DFT results

| crystal | symmetry | case | functional | remark | result |
|---|---|---|---|---|---|
| glassy InGaZnO4 | - | O atom (bonded to 3 In and 1 Ga; 3.26 Å from the defect) at interstitial H (charge -1; as H on metal; nearest metals In at 1.8 Å, In at 2.0 Å, Ga at 3.0 Å, Ga at 3.0 Å and In at 3.1 Å) | r2SCAN | not checked against measurements; a learned potential made the glass; usually not the lowest form at this charge; includes a lasting rearrangement of the glass; without the cell's charged background, about 0.2 eV higher per unit of positive charge; with the core hole its sign may differ | initial-state contribution to the O 1s binding energy shift from the average over O atoms in the defect-free film -0.11 eV; initial-state contribution to the O 1s binding energy shift, referenced to the same atom with no defect present -0.23 eV |
| amorphous TiO2 with 4.1 OH per nm² | - | reaction Ru(tmm)(CO)3 → Ru(tmm)(CO)2* + CO (Ru(tmm)(CO)3 = tricarbonyl(trimethylenemethane)ruthenium) at a full inhibitor layer of trimethoxy(propyl)silane (bound by Si(nPr)(OMe)3 + H* → SiC5H13O2* + CH4O; 2.0 per nm²), less one molecule per cell,, 1.46 nm² cell | HSE06-D3(BJ)//r2SCAN+rVV10 | not checked against measurements; an unconfirmed saddle; one patch of a glass that a learned potential made | transition-state level, with the zero of energy at the separated reactants 1.18 eV; E_a from the adsorbed state 2.10 eV; change in transition-state energy on inhibition, inhibited minus uninhibited, most favourable site on each surface 0.38 eV |
| unsupported (111) nanosheet comprising 5 cationic layers of orthorhombic Pca21-ZrO2 | - | top and bottom surfaces each losing 2 O per 46 Å² cell and gaining 2 F per O lost, polar direction c | LDA on r2SCAN+rVV10 geometries | not checked against measurements; includes the effect of the field from its faces' net charge; it may have no barrier to the lower form; only metastable | excess energy normalised to surface area, averaged over both sides, taking the crystal and free HF and H2O at 0 K as zero 0.000 J/m^2; total energy referenced to the monoclinic (P21/c) bulk crystal and isolated HF and H2O at T = 0 K 40.2 meV per cation; energy of the exchange reaction between the bare film and HF, evolving H2O, per O replaced by 2 F (negative if exothermic) -2.190 eV |
| diamond (C) | - | fluorine on a lattice site, q = -1, spin state 2S = 2 | PBEsol (partly with r2SCAN force constants) + T-matrix | not checked against measurements; leaves out scattering by the defect's spin or reorientation; from a small supercell, whose images affect the defect strongly | ν_res for phonon scattering 7.6 THz |
| monoclinic (P21/c) ZrO2 with Ti on 18.8% of the cation sites | - | stress-free, one quasi-random Zr26Ti6O64 cell | LDA | not checked against measurements | one third of the trace of the optical dielectric tensor 5.66 |
| bare Ru(0001) | - | reaction HfCl4 → HfCl3* + Cl* at a full inhibitor layer of acetylacetone (enol) (bound by Hacac → C5H7O2* + ½ H2; 2.5 per nm²), less one molecule per cell,, 1.57 nm² cell, gas at 10 Pa | transition-state theory on rev-vdW-DF2//r2SCAN+rVV10 | not checked against measurements; with estimated vibrations | lg(r_net / s⁻¹) per site, competing pathways excluded, T = 150 °C 4.2; lg(r_net / s⁻¹) per site, competing pathways excluded, T = 250 °C 4.1; lg(r_net / s⁻¹) per site, competing pathways excluded, T = 350 °C 2.5 |
| the gas-phase dissociative ionization e⁻ + nBuOH → nBu⁺ (rearranged) + OH + 2 e⁻ | - | parent molecule: 1-butanol | r2SCAN-D4//ωB97X-D3(BJ) | - | thermodynamic energy threshold E_thr at 0 K 10.78 eV |
| gaseous ZnCl(OAc) | - | name: (acetato)chlorozinc | PBE0-D3(BJ)//ωB97X-D3(BJ) | not checked against measurements | IP_vert 10.50 eV; adiabatic ionization potential with rearrangement of the cation 10.14 eV; AEA 0.86 eV; anion vertical detachment energy 2.14 eV |
| acetone adsorbed on Si0.5Ge0.5(100)-(2×1), with one H on each dimer atom | - | coverage 0.82 per nm², reacted: C3H7O (with H from the surface, on Si) | rev-vdW-DF2//r2SCAN+rVV10 | not checked against measurements; one random arrangement of the alloy; other products may be lower | E_ads for reactive adsorption from the gas phase (negative if exothermic) -1.65 eV |
| Pt5P2 | C2/c | r2SCAN structure, axes b < c < a | LAK | - | resistivity-mean free path product ρλ in the constant-λ approximation (from the orientationally averaged conductivity) 17.9 ×10⁻¹⁶ Ω m² |
| otherwise Cl-covered Si(001)-2×1 | - | reaction SiF4(g) → SiF3* + F* (dissociative adsorption) at the two atoms of one dimer (bare Si and bare Si), 2.36 nm² cell | HSE06-D3(BJ)//r2SCAN+rVV10 with a ωB97M-V cluster correction | not checked against measurements | binding energy of the reactant to the surface (negative if bound) -0.37 eV; reaction energy relative to the separated reactants -1.78 eV |
| N in place of one Si atom in the top plane of the Si-terminated MnP-type RhSi(011) surface | - | axes b < a < c, N relaxes off the site | rev-vdW-DF2 | metastable, as the impurity lies lower away from the site | height h of N above the top atoms of the bare surface -0.12 Å; off-center displacement of N 0.95 Å; distance from the nitrogen atom to its nearest silicon neighbor 1.81 Å; distance from the nitrogen atom to its nearest rhodium neighbor 2.02 Å; QTAIM charge of N -1.18 e; greatest distance moved by a host atom 0.16 Å |
| a-HfO2 (6.7 OH/nm²) | - | Mo(C6H6)2 adsorbed, 1.19 nm² of surface per supercell | transition-state theory on r2SCAN+rVV10 | not checked against measurements; a structure isn't fully relaxed; one patch of a glass that a learned potential made | Arrhenius activation energy E_a,des for desorption of the intact molecule, T = 250 °C 1.05 eV; log10(ν_des / s⁻¹) for desorption of the intact molecule at 250 °C 16.4; log10 of the first-order rate constant for molecular desorption in s⁻¹ at 150 °C 3.9; log10 of the first-order rate constant for molecular desorption in s⁻¹ at 250 °C 6.4; log10 of the first-order rate constant for molecular desorption in s⁻¹ at 350 °C 8.0; log10 of the first-order rate constant for molecular desorption in s⁻¹ at 450 °C 9.1 |
| a shorted capacitor of polar (Pca21) Hf0.5Zr0.5O2 (111) between Cu(111) electrodes | - | 6 cation planes thick, ordered alloy, fcc Cu strained to fit the film, abrupt single-domain model, polarization counted from cubic fluorite, at the interface that the polarization points away from | r2SCAN+rVV10 | not checked against measurements; the electrode is strained by up to 5.7% | areal density of O(film)–Cu(electrode) contacts 8.8 per nm²; minimum O(film)–Cu(electrode) interatomic distance d_min 1.98 Å; mean separation of film O and electrode Cu atoms in contact across the interface 2.08 Å; areal density of Hf(film)–Cu(electrode) contacts 15.5 per nm²; minimum Hf(film)–Cu(electrode) interatomic distance d_min 3.08 Å; mean separation of film Hf and electrode Cu atoms in contact across the interface 3.38 Å |
| amorphous carbon-doped silicon oxide (SiCOH) with a methyl/Si molar ratio of two thirds (represented by Si27C18O45H54) | - | reaction Si-O + H2 → Si-H + H-O of one molecule with one Si-O bond, at one 1.63 Å bond picked for a low product, with the attacked Si bonded to 3 O and 1 C, and the leaving O to 2 Si at an angle of 140° to the bond, before the molecule comes | r2SCAN+rVV10 | the glass is a bond-switching model | net atomic charge on the attacked Si (Bader) 3.15 e; partial charge (Bader) on the leaving O -1.65 e |
| adsorbate-free α-Al2O3(0001) | - | etch step *Al + *OH + HBr(g) → *Al-Br + H2O(g) (HBr turning OH into H2O; once the site has reacted with 1 HBr), simulation box with 1.37 nm² in-plane area | r2SCAN+rVV10 | - | theoretical electronic band gap of the thin slab prior to the step, with surface states included 5.00 eV; theoretical electronic band gap of the thin slab in the transition structure, with surface states included 5.01 eV; theoretical E_LUMO − E_HOMO of the reacted thin slab (surface states counted, any gas product removed) 4.21 eV |
| single interstitial Co atom in a-SiOCN:H with 11% H | - | defect charge +1, E_F at mid-gap, mean over cells (lowest-energy site in each) | r2SCAN+rVV10 on r2SCAN geometries | not checked against measurements; the glass is a bond-switching model | solution energy with respect to elemental bulk Co 2.51 eV; insertion energy relative to an isolated Co atom -2.38 eV |
| •Ga≡N3 defect near the Al2SiO5/GaN(0001) interface | - | 0.9 Å into the GaN from interface 1, the Ga face, (0001), of GaN against Al2SiO5, total charge 0, reaction: Ga• + HF → Ga-F + H | LC-ωPBE + transition-state theory with a kT/h prefactor | one path at one site in one model; not checked against measurements | decadic logarithm of the ZPVE-corrected rate constant of the reverse reaction in s⁻¹ at 125 °C 4.7; decadic logarithm of the ZPVE-corrected rate constant of the reverse reaction in s⁻¹ at 400 °C 8.3 |
| reactant complex of the gas-phase oxidative addition Ir(EtCp) + SiH2Cl2 → IrH(SiHCl2)(EtCp) | - | triplet state | r2SCAN-D4//ωB97X-D3(BJ) | not checked against measurements; strong spin-orbit coupling is left out | relative enthalpy ΔH at 298 K (isolated reactants taken as zero) -120.4 kJ/mol |
| zinc-blende BP | F-43m | tantalum substitutional on boron, defect charge +2, Ta in a relaxed off-site position, scattering by free carriers excluded, 1e20 defects per cm³ | HSE06 (partly with r2SCAN force constants) + T-matrix and Boltzmann transport | the same calculation in r2SCAN missed its lab check on dopants that give free carriers; from a small supercell, whose images affect the defect strongly | mean phonon-defect scattering rate τ⁻¹ at a frequency of 1.5 THz 1.6 ns⁻¹; mean phonon-defect scattering rate τ⁻¹ at a frequency of 2 THz 8.0 ns⁻¹; mean phonon-defect scattering rate τ⁻¹ at a frequency of 3 THz 460 ns⁻¹; mean phonon-defect scattering rate τ⁻¹ at a frequency of 4 THz 370 ns⁻¹; mean phonon-defect scattering rate τ⁻¹ at a frequency of 6 THz 110 ns⁻¹; mean phonon-defect scattering rate τ⁻¹ at a frequency of 8 THz 170 ns⁻¹ |
| (010)-oriented 180° domain boundary in polar orthorhombic Hf0.5Zr0.5O2, space group Pca2_1 | - | with the tetragonal pattern kept and the polar layers shifted by half a cell, cations ordered in planes that alternate along c, at -3% biaxial strain across the polar axis | r2SCAN+rVV10 | - | ⟨d(Hf)⟩ in the domain interior 2.118 Å; ⟨d(Zr)⟩ in the domain interior 2.134 Å; mean Hf bond length at the domain wall 2.151 Å; mean Zr bond length at the domain wall 2.167 Å; mean Hf bond length at the transition state for domain-wall motion 2.180 Å; mean Zr bond length at the transition state for domain-wall motion 2.207 Å |
| an isolated pair of neutral P and Fe atoms | - | lowest electronic state found, classical scattering by the repulsive part of the potential, Fe striking P at rest, by laboratory energy | scalar-relativistic r2SCAN | not checked against measurements | S_n at 280 eV 371 eV Å²; S_n at 841 eV 680 eV Å²; S_n at 2803 eV 1120 eV Å²; S_n at 8409 eV 1550 eV Å² |
| gaseous Cr(CO)2⁻ | - | quartet, anion of: dicarbonylchromium | B2GP-PLYP-D3(BJ)//ωB97X-D3(BJ) | the sextet is spin-contaminated, so the true gap may differ much; a ground state's spin is unsure | electronic energy difference (sextet minus quartet) 0.00 eV |
| Ta2O5 with an amorphous structure | - | reaction Ta-O + H2O → Ta-OH + H-O of one molecule with one Ta-O bond, single reaction site picked for a low TS: breaking bond 2.06 Å, first shell of attacked Ta 5 O, first shell of leaving O 2 Ta, angle at leaving atom 139° | PBE0-D3(BJ) on r2SCAN+rVV10 geometries | a learned potential made the glass | theoretical HOMO–LUMO gap at Γ of the initial molecule-free cell 5.52 eV; theoretical band gap E_g of the simulation cell (Γ point, pre-reactive complex) 5.53 eV |